With HSE06 ΔSCF, we obtain for a Si atom (bonded to 1 H at 1.79 Å and 4 C at 1.89 to 1.93 Å; bonded to the added H; 6.4 Å into the 4H-SiC from the interface at the C face (000-1) of 4H-SiC) at interstitial H (charge -1; 7.0 Å into the 4H-SiC from the interface at the C face (000-1) of 4H-SiC) in a stack of model 3 of SiO2 on polar 4H-SiC surfaces (remark: atoms' shifts narrowly missed their lab check; one small model of the interface; the frozen core made Si's shifts 12% too large in test molecules) a defect-induced shift in the Si 2p binding energy of the same atom of -0.54 eV.